Computed values

[r²SCAN+rVV10] free-standing (101) slab of polar orthorhombic (Pca21) Hf0.5Zr0.5O2 with 8 cation layers, c-axis polarization, plane-by-plane Hf/Zr alternation, 1 extra F⁻ on the + surface and as many F in place of O on the − surface per 37 Å² cell (remark: not checked against measurements): mean bond length of F bound to 1 cation (at the polarization's negative face) = 1.91 Å, mean Bader charge of F bound to 1 cation (at the polarization's negative face) = -0.71 e, average metal–oxygen bond distance for O bonded to 3 cations at the negatively poled surface = 2.12 angstrom, ⟨q_Bader⟩ of O bound to 3 cations at the P− face = -1.31 e
[r²SCAN+rVV10] isolated slab with 8 metal-atom layers built from bulk P42/nmc ZrO2 in the (112) orientation, indices w.r.t. 3.6×3.6×5.2 Å cell, O swapped for 2 F on both sides, 2× per side per 37 Å² (remark: not checked against measurements): avg. bond length of surface F (bound to 1 cation) = 1.89 angstrom, avg. Bader charge of surface F (1-fold cation-coordinated) = -0.67 e, ⟨dM–F⟩ for surface μ_2-F = 2.16 angstrom, average Bader charge of surface F_2c = -0.77 e, ⟨dM–O⟩ for surface μ_3-O = 2.07 angstrom, average Bader charge of surface O_3c = -1.31 e
[r²SCAN+rVV10] free-standing (112)-oriented anatase TiO2 film (I41/amd, 6 cation layers thick), adsorbate density 1 HF/29 Å² on each face (remark: not checked against measurements): avg. bond length of surface F (bound to 1 cation) = 1.84 angstrom, avg. Bader charge of surface F (1-fold cation-coordinated) = -0.69 e, ⟨dM–O⟩ for surface μ_2-O = 1.83 angstrom, average Bader charge of surface O_2c = -1.03 e, ⟨dM–O⟩ for surface μ_3-O = 1.96 angstrom, average Bader charge of surface O_3c = -1.15 e
[r²SCAN+rVV10] free-standing (011) slab of polar orthorhombic (Pca21) HfO2 with 8 cation layers, polar axis [001], (1×2) surface cell of 74 Å² with 3 × (F⁻ adsorbed on the P+ surface, F substituted for O on the P− surface) (remark: not checked against measurements; it may have no barrier to the lower form; only metastable): mean bond length of F bound to 1 cation (at the polarization's negative face) = 1.91 Å, mean Bader charge of F bound to 1 cation (at the polarization's negative face) = -0.70 e, average metal–fluorine bond distance for F bonded to 2 cations at the negatively poled surface = 2.18 angstrom, ⟨q_Bader⟩ of F bound to 2 cations at the P− face = -0.77 e, average metal–oxygen bond distance for O bonded to 2 cations at the negatively poled surface = 2.01 angstrom, ⟨q_Bader⟩ of O bound to 2 cations at the P− face = -1.31 e
[r²SCAN+rVV10] β-Ga2O3(100) slab in vacuum (6 cation layers, bulk space group C2/m), indexed on a 12.2 × 3.0 × 5.8 Å cell, 2×1 cell, with 1 × (O replaced by 2 F) on each face per 35 Å² cell (remark: not checked against measurements): avg. bond length of surface F (bound to 1 cation) = 1.76 angstrom, avg. Bader charge of surface F (1-fold cation-coordinated) = -0.72 e, ⟨dM–F⟩ for surface μ_2-F = 2.02 angstrom, average Bader charge of surface F_2c = -0.77 e, ⟨dM–O⟩ for surface μ_3-O = 1.90 angstrom, average Bader charge of surface O_3c = -1.26 e
[r²SCAN+rVV10] freestanding (10-10)-oriented α-Al2O3 (corundum structure, R-3c) film 12 cation layers thick, top and bottom surfaces each with 3 HF added per 62 Å², Miller indices of the 4.8 × 4.8 × 13.0 Å cell (remark: not checked against measurements): avg. bond length of surface F (bound to 1 cation) = 1.71 angstrom, avg. Bader charge of surface F (1-fold cation-coordinated) = -0.85 e, ⟨dM–F⟩ for surface μ_2-F = 1.86 angstrom, average Bader charge of surface F_2c = -0.88 e, ⟨dM–O⟩ for surface μ_2-O = 1.74 angstrom, average Bader charge of surface O_2c = -1.63 e